Computed values

[DFT (PBEsol)] CuAgCo₂ [R3m]: net magnetic moment = 0.82 μB/atom
[vdW-DF] CuNiCo₄ [P3m1], (112̄0) surface plane, 3.7 Å slab: net magnetic moment = 1.32 μB/atom
[r2SCAN meta-GGA] Ni₂Co₃Ir [P3m1], (112̄0) surface plane, 7.7 Å slab: net magnetic moment = 1.30 μB/atom
[DFT (PBEsol)] MgCe2Ni2 [P4/mbm], (100) surface, 7.4 Å film: net magnetic moment = 0.24 μB/atom
[r2SCAN+rVV10] MnPSe₄ [C2/m]: net magnetic moment = 0.40 μB/atom
[HSE06 hybrid DFT] NiFe, (110) film, about 10 Å thick ({110} on the underlying cubic axes), with Co for the outermost Fe: net magnetic moment = 1.87 μB/atom
[rVV10] MnRuSe2 [P-4m2], sheet, 4 layers: net magnetic moment = 0.52 μB/atom
[BEEF-vdW] Fe₃Ti₂Zr [P4/mmm], (110) surface plane, 8.4 Å slab: net magnetic moment = 0.19 μB/atom
[DFT (PBEsol)] NiCoCa₄O₆ [C2/m]: net magnetic moment = 0.16 μB/atom
[r2SCAN meta-GGA] MnYGe [P4/nmm], (101) surface plane, 10.3 Å slab: net magnetic moment = 1.08 μB/atom
[HISS] cobalt(II) fluorosulfate (CoS₂O₆F₂) [P3̄], nanosheet, 1L: net magnetic moment = 0.27 μB/atom
[PBEsol+U] chromium(II) bromide (CrBr₂) [P4₂/mnm]: net magnetic moment = 1.33 μB/atom